According to r2SCAN meta-GGA, SrZnPdF6 (P312, No. 149) (at T = 300 K) has a frequency below which heat is carried in 100 nm grains (50%) of 54 cm-1 and a frequency below which heat is carried in 100 nm grains (90%) of 130 cm-1.

At the r2SCAN meta-GGA level, GdBi2O4Cl (P4/mmm, No. 123) (at T = 300 K) shows a frequency below which heat is carried in 100 nm grains (50%) of 72 cm-1 and a frequency below which heat is carried in 100 nm grains (90%) of 324 cm-1.

At the r2SCAN+U level, KCrV2O7 (P2/c, No. 13) (at T = 300 K) shows a frequency below which heat is carried in 100 nm grains (50%) of 77 cm-1 and a frequency below which heat is carried in 100 nm grains (90%) of 337 cm-1.

According to r2SCAN+U, Fe2O2(TeO3) (P2_1/c, No. 14) (at T = 300 K) has a frequency below which heat is carried in 100 nm grains (50%) of 61 cm-1 and a frequency below which heat is carried in 100 nm grains (90%) of 231 cm-1.

According to r2SCAN meta-GGA, LaMg2TaN4 (Pmn21) (at 300 K) has a frequency below which heat is carried in 100 nm grains (50%) of 71 cm-1 and a frequency below which heat is carried in 100 nm grains (90%) of 254 cm-1.

According to r2SCAN meta-GGA, SrMoN3 (P1, No. 1) (at T = 600 K) has a frequency below which heat is carried in 100 nm grains (50%) of 74 cm-1 and a frequency below which heat is carried in 100 nm grains (90%) of 205 cm-1.

At the r2SCAN meta-GGA level, SrGeOS (Pbcm, No. 57) (at T = 300 K) shows a frequency below which heat is carried in 100 nm grains (50%) of 64 cm-1 and a frequency below which heat is carried in 100 nm grains (90%) of 169 cm-1.

At the r2SCAN meta-GGA level, rorisite (CaClF) (P4/nmm) (at 600 K) shows a frequency below which heat is carried in 100 nm grains (50%) of 109 cm-1 and a frequency below which heat is carried in 100 nm grains (90%) of 276 cm-1.

At the r2SCAN meta-GGA level, MgAs2 (I4122) (at 300 K) shows a frequency below which heat is carried in 100 nm grains (50%) of 58 cm-1 and a frequency below which heat is carried in 100 nm grains (90%) of 153 cm-1.

According to r2SCAN meta-GGA, KFe2S3 (Cmcm) (at 300 K) has a frequency below which heat is carried in 100 nm grains (50%) of 91 cm-1 and a frequency below which heat is carried in 100 nm grains (90%) of 205 cm-1.

According to r2SCAN+U, MnSc2TeO8 (Cmmm) (at 300 K) has a frequency below which heat is carried in 100 nm grains (50%) of 130 cm-1 and a frequency below which heat is carried in 100 nm grains (90%) of 344 cm-1.

At the r2SCAN meta-GGA level, ordered Ba0.25Sr0.75F2 (Pm-3m, No. 221) (at T = 300 K) shows a frequency below which heat is carried in 100 nm grains (50%) of 75 cm-1 and a frequency below which heat is carried in 100 nm grains (90%) of 210 cm-1.

According to r2SCAN meta-GGA, orthorhombic Gd2TiO5 (at T = 300 K) has a frequency below which heat is carried in 100 nm grains (50%) of 75 cm-1 and a frequency below which heat is carried in 100 nm grains (90%) of 346 cm-1.

According to r2SCAN meta-GGA, KZnP (P63/mmc) (at 600 K) has a frequency below which heat is carried in 100 nm grains (50%) of 84 cm-1 and a frequency below which heat is carried in 100 nm grains (90%) of 162 cm-1.

According to r2SCAN+rVV10, ZnIn2Te2S2 (P1, No. 1) (at T = 600 K) has a frequency below which heat is carried in 100 nm grains (50%) of 36 cm-1 and a frequency below which heat is carried in 100 nm grains (90%) of 59 cm-1.

At the r2SCAN meta-GGA level, AuGeSiP3 (Cm, No. 8) (at T = 600 K) shows a frequency below which heat is carried in 100 nm grains (50%) of 74 cm-1 and a frequency below which heat is carried in 100 nm grains (90%) of 187 cm-1.

According to r2SCAN+rVV10, r-boron nitride (R3m, No. 160) (at T = 300 K) has a frequency below which heat is carried in 100 nm grains (50%) of 445 cm-1 and a frequency below which heat is carried in 100 nm grains (90%) of 780 cm-1.

According to r2SCAN meta-GGA, CaZn2N2 (P-3m1, No. 164) (at T = 600 K) has a frequency below which heat is carried in 100 nm grains (50%) of 108 cm-1 and a frequency below which heat is carried in 100 nm grains (90%) of 259 cm-1.

At the r2SCAN+U level, nickel(III) phosphate (NiPO4) (Pnma, No. 62) (at T = 300 K) shows a frequency below which heat is carried in 100 nm grains (50%) of 95 cm-1 and a frequency below which heat is carried in 100 nm grains (90%) of 221 cm-1.

According to r2SCAN+rVV10, BaSrZnS3 (Pnma, No. 62) (at T = 300 K) has a frequency below which heat is carried in 100 nm grains (50%) of 58 cm-1 and a frequency below which heat is carried in 100 nm grains (90%) of 130 cm-1.

At the r2SCAN+rVV10 level, CdSnSbP (Cc, No. 9) (at T = 300 K) shows a frequency below which heat is carried in 100 nm grains (50%) of 45 cm-1 and a frequency below which heat is carried in 100 nm grains (90%) of 99 cm-1.

According to r2SCAN meta-GGA, CoCr2SeS3 (Imm2, No. 44) (at T = 300 K) has a frequency below which heat is carried in 100 nm grains (50%) of 79 cm-1 and a frequency below which heat is carried in 100 nm grains (90%) of 163 cm-1.

At the r2SCAN meta-GGA level, CeOs4B4 (P4_2/n, No. 86) (at T = 600 K) shows a frequency below which heat is carried in 100 nm grains (50%) of 86 cm-1 and a frequency below which heat is carried in 100 nm grains (90%) of 174 cm-1.

At the r2SCAN meta-GGA level, Ba2H3Br (P-3m1, No. 164) (at T = 300 K) shows a frequency below which heat is carried in 100 nm grains (50%) of 60 cm-1 and a frequency below which heat is carried in 100 nm grains (90%) of 97 cm-1.